DFT results

According to r2SCAN+rVV10, amorphous Hf55La36Ta9 oxide (remark: a learned potential made the glass) has a mass density ρ$_{m}$ of 8.103 g cm⁻³, a Young's modulus of 106 GPa, an avg. CN of cations of 6.51, an average distance between bonded atoms of 2.250 Å and a per-atom formation energy of -3.70 eV atom⁻¹. According to r2SCAN+rVV10, glassy Ge$_{25}$Sb$_{20}$Se$_{55}$ (remark: a learned potential made the glass) has a mass density ρ$_{m}$ of 4.856 g cm⁻³, a Young's modulus of 21.5 GPa, an average CN of 2.75, an average distance between bonded atoms of 2.523 Å and a per-atom formation energy of -0.155 eV atom⁻¹. At the r2SCAN+rVV10 level, glassy La$_{0.35}$Al$_{0.33}$Hf$_{0.32}$O$_{1.66}$ (remark: a learned potential made the glass) shows a mass density ρ$_{m}$ of 6.494 g cm⁻³, a Young's modulus of 113 GPa, an avg. CN of cations of 5.91, an average distance between bonded atoms of 2.197 Å and a per-atom formation energy of -3.61 eV atom⁻¹. According to r2SCAN+rVV10, amorphous Sb15Se75Te10 (remark: a learned potential made the glass) has a mass density ρ$_{m}$ of 4.825 g cm⁻³, a Young's modulus of 15.6 GPa, an average distance between bonded atoms of 2.537 Å and a per-atom formation energy of 0.00385 eV atom⁻¹. According to r2SCAN+rVV10, amorphous Zr89Ti11 oxide (remark: a learned potential made the glass) has a mass density ρ$_{m}$ of 5.391 g cm⁻³, a Young's modulus of 140 GPa, an avg. CN of cations of 6.53, an average distance between bonded atoms of 2.118 Å and a per-atom formation energy of -3.62 eV atom⁻¹. At the r2SCAN+rVV10 level, glassy Al$_{0.58}$Mg$_{0.21}$Ti$_{0.21}$O$_{1.5}$ (remark: a learned potential made the glass) shows a mass density ρ$_{m}$ of 3.263 g cm⁻³, a Young's modulus of 127 GPa, an avg. CN of cations of 4.74, an average distance between bonded atoms of 1.874 Å and a per-atom formation energy of -3.19 eV atom⁻¹. At the r2SCAN level, melt-quenched amorphous B$_{7}$Ni$_{70}$Si$_{23}$ (remark: a learned potential made the glass) shows a mass density ρ$_{m}$ of 7.624 g cm⁻³, an average CN of 11.8, an average distance between bonded atoms of 2.440 Å and a per-atom formation energy of -0.319 eV atom⁻¹. At the r2SCAN+rVV10 level, glassy In$_{0.77}$Al$_{0.16}$Sn$_{0.07}$O$_{1.535}$ (remark: a learned potential made the glass) shows a mass density ρ$_{m}$ of 6.325 g cm⁻³, a Young's modulus of 111 GPa, an avg. CN of cations of 5.45, an average distance between bonded atoms of 2.107 Å and a per-atom formation energy of -1.99 eV atom⁻¹. According to r2SCAN+rVV10, amorphous As29Si16Sb12Te43 (remark: a learned potential made the glass) has a mass density ρ$_{m}$ of 4.991 g cm⁻³, a Young's modulus of 21.8 GPa, an average CN of 2.79, an average distance between bonded atoms of 2.609 Å and a per-atom formation energy of 0.0452 eV atom⁻¹. According to r2SCAN+rVV10, amorphous Ge35Se38Te27 (remark: a learned potential made the glass) has a mass density ρ$_{m}$ of 4.719 g cm⁻³, a Young's modulus of 19.2 GPa, an average CN of 2.72, an average distance between bonded atoms of 2.502 Å and a per-atom formation energy of -0.0890 eV atom⁻¹. At the r2SCAN+rVV10 level, amorphous Si53Ca47 oxide (remark: a learned potential made the glass) shows a mass density ρ$_{m}$ of 2.794 g cm⁻³, a Young's modulus of 70.9 GPa, an avg. CN of cations of 5.03, an average distance between bonded atoms of 2.064 Å and a per-atom formation energy of -3.20 eV atom⁻¹. At the r2SCAN+rVV10 level, amorphous Zr67Al17Ba16 oxide (remark: a learned potential made the glass) shows a mass density ρ$_{m}$ of 5.073 g cm⁻³, a Young's modulus of 96.8 GPa, an avg. CN of cations of 6.24, an average distance between bonded atoms of 2.233 Å and a per-atom formation energy of -3.54 eV atom⁻¹. According to r2SCAN+rVV10, amorphous Si25Ag6Se69 (remark: a learned potential made the glass) has a mass density ρ$_{m}$ of 4.047 g cm⁻³, a Young's modulus of 20.9 GPa, an average CN of 2.75, an average distance between bonded atoms of 2.369 Å and a per-atom formation energy of -0.273 eV atom⁻¹. According to r2SCAN+rVV10, glassy Al$_{0.95}$Sr$_{0.05}$O$_{x}$N$_{y}$ (N/(N+O) = 0.33) (remark: a learned potential made the glass) has a mass density ρ$_{m}$ of 3.185 g cm⁻³, a Young's modulus of 173 GPa, an avg. CN of cations of 4.36, an average distance between bonded atoms of 1.901 Å and a per-atom formation energy of -2.56 eV atom⁻¹. At the r2SCAN+rVV10 level, glassy Ga$_{0.9}$Sn$_{0.05}$Zn$_{0.05}$O$_{1.5}$ (remark: a learned potential made the glass) shows a mass density ρ$_{m}$ of 5.361 g cm⁻³, a Young's modulus of 119 GPa, an avg. CN of cations of 4.62, an average distance between bonded atoms of 1.907 Å and a per-atom formation energy of -1.97 eV atom⁻¹. According to r2SCAN+rVV10, amorphous Zn55Ga36Ge9 oxide (remark: a learned potential made the glass) has a mass density ρ$_{m}$ of 5.248 g cm⁻³, a Young's modulus of 91.1 GPa, an avg. CN of cations of 4.32, an average distance between bonded atoms of 1.927 Å and a per-atom formation energy of -1.76 eV atom⁻¹. According to r2SCAN+rVV10, glassy Al$_{0.49}$Zr$_{0.31}$Hf$_{0.2}$O$_{x}$N$_{y}$ (N/(N+O) = 0.28) (remark: a learned potential made the glass) has a mass density ρ$_{m}$ of 5.550 g cm⁻³, a Young's modulus of 155 GPa, an avg. CN of cations of 5.21, an average distance between bonded atoms of 2.015 Å and a per-atom formation energy of -2.85 eV atom⁻¹. According to r2SCAN+rVV10, glassy Ta$_{0.45}$Al$_{0.37}$Hf$_{0.18}$O$_{2.04}$ (remark: a learned potential made the glass) has a mass density ρ$_{m}$ of 6.832 g cm⁻³, a Young's modulus of 122 GPa, an avg. CN of cations of 5.41, an average distance between bonded atoms of 1.947 Å and a per-atom formation energy of -3.21 eV atom⁻¹. According to r2SCAN+rVV10, glassy Al$_{0.4}$Sn$_{0.31}$Zn$_{0.29}$O$_{1.51}$ (remark: a learned potential made the glass) has a mass density ρ$_{m}$ of 5.053 g cm⁻³, a Young's modulus of 125 GPa, an avg. CN of cations of 4.85, an average distance between bonded atoms of 1.949 Å and a per-atom formation energy of -2.28 eV atom⁻¹. At the r2SCAN+rVV10 level, glassy Si$_{0.78}$P$_{0.12}$Al$_{0.1}$O$_{2.01}$ (remark: a learned potential made the glass) shows a mass density ρ$_{m}$ of 2.312 g cm⁻³, a Young's modulus of 70.8 GPa, an avg. CN of cations of 4.03, an average distance between bonded atoms of 1.624 Å and a per-atom formation energy of -2.89 eV atom⁻¹. At the r2SCAN+rVV10 level, glassy Ga$_{0.41}$Sn$_{0.34}$Zn$_{0.25}$O$_{1.545}$ (remark: a learned potential made the glass) shows a mass density ρ$_{m}$ of 5.943 g cm⁻³, a Young's modulus of 126 GPa, an avg. CN of cations of 5.04, an average distance between bonded atoms of 1.986 Å and a per-atom formation energy of -1.83 eV atom⁻¹. According to r2SCAN+rVV10, glassy Hf$_{0.47}$Ti$_{0.29}$Lu$_{0.24}$O$_{1.88}$ (remark: a learned potential made the glass) has a mass density ρ$_{m}$ of 7.994 g cm⁻³, a Young's modulus of 133 GPa, an avg. CN of cations of 6.22, an average distance between bonded atoms of 2.099 Å and a per-atom formation energy of -3.63 eV atom⁻¹. At the r2SCAN+rVV10 level, glassy Hf$_{0.43}$Zr$_{0.35}$Al$_{0.22}$O$_{x}$N$_{y}$ (N/(N+O) = 0.06) (remark: a learned potential made the glass) shows a mass density ρ$_{m}$ of 6.847 g cm⁻³, a Young's modulus of 145 GPa, an avg. CN of cations of 5.99, an average distance between bonded atoms of 2.070 Å and a per-atom formation energy of -3.45 eV atom⁻¹. According to r2SCAN+rVV10, glassy Si$_{0.67}$La$_{0.33}$O$_{x}$N$_{y}$ (N/(N+O) = 0.39) (remark: a learned potential made the glass) has a mass density ρ$_{m}$ of 4.244 g cm⁻³, a Young's modulus of 109 GPa, an avg. CN of cations of 5.00, an average distance between bonded atoms of 2.095 Å and a per-atom formation energy of -2.49 eV atom⁻¹. At the r2SCAN+rVV10 level, glassy Zr$_{0.82}$Ti$_{0.18}$O$_{2}$ (remark: a learned potential made the glass) shows a mass density ρ$_{m}$ of 5.216 g cm⁻³, a Young's modulus of 128 GPa, an avg. CN of cations of 6.43, an average distance between bonded atoms of 2.102 Å and a per-atom formation energy of -3.60 eV atom⁻¹. According to r2SCAN, melt-quenched amorphous B$_{11}$Fe$_{83}$Si$_{6}$ (remark: a learned potential made the glass) has a mass density ρ$_{m}$ of 7.295 g cm⁻³, an average CN of 12.4, an average distance between bonded atoms of 2.528 Å and a per-atom formation energy of 0.0197 eV atom⁻¹. According to r2SCAN+rVV10, glassy Si$_{0.63}$B$_{0.24}$Al$_{0.13}$O$_{x}$N$_{y}$ (N/(N+O) = 0.63) (remark: a learned potential made the glass) has a mass density ρ$_{m}$ of 2.698 g cm⁻³, a Young's modulus of 168 GPa, an avg. CN of cations of 3.81, an average distance between bonded atoms of 1.679 Å and a per-atom formation energy of -1.65 eV atom⁻¹. At the r2SCAN+rVV10 level, amorphous Si90Zn10 oxide (remark: a learned potential made the glass) shows a mass density ρ$_{m}$ of 2.373 g cm⁻³, a Young's modulus of 55.8 GPa, an avg. CN of cations of 3.93, an average distance between bonded atoms of 1.645 Å and a per-atom formation energy of -2.86 eV atom⁻¹. At the r2SCAN+rVV10 level, glassy Hf$_{0.56}$Ti$_{0.23}$Si$_{0.21}$O$_{2}$ (remark: a learned potential made the glass) shows a mass density ρ$_{m}$ of 6.705 g cm⁻³, a Young's modulus of 121 GPa, an avg. CN of cations of 5.64, an average distance between bonded atoms of 1.999 Å and a per-atom formation energy of -3.44 eV atom⁻¹. According to r2SCAN+rVV10, glassy Al$_{0.44}$Hf$_{0.4}$La$_{0.16}$O$_{x}$N$_{y}$ (N/(N+O) = 0.09) (remark: a learned potential made the glass) has a mass density ρ$_{m}$ of 6.539 g cm⁻³, a Young's modulus of 133 GPa, an avg. CN of cations of 5.62, an average distance between bonded atoms of 2.100 Å and a per-atom formation energy of -3.32 eV atom⁻¹. At the r2SCAN+rVV10 level, glassy Hf$_{0.74}$Sc$_{0.26}$O$_{1.87}$ (remark: a learned potential made the glass) shows a mass density ρ$_{m}$ of 8.173 g cm⁻³, a Young's modulus of 143 GPa, an avg. CN of cations of 6.23, an average distance between bonded atoms of 2.104 Å and a per-atom formation energy of -3.75 eV atom⁻¹. At the r2SCAN+rVV10 level, glassy Sn$_{0.55}$Zn$_{0.45}$O$_{1.55}$ (remark: a learned potential made the glass) shows a mass density ρ$_{m}$ of 6.336 g cm⁻³, a Young's modulus of 117 GPa, an avg. CN of cations of 5.28, an average distance between bonded atoms of 2.048 Å and a per-atom formation energy of -1.70 eV atom⁻¹.